Computed values

Compound; Symmetry; Case; Functional; Remark; Theoretical band-gap energy [eV]
IrAsTe; #29; -1.5% uniaxial strain along [010]; r2SCAN; -; 0.94
KFeSe2; #15; +1.5% biaxial strain in the (001) plane; HSE06; doubtful: the k-points may have missed a band edge, or a crossing of bands; 2.07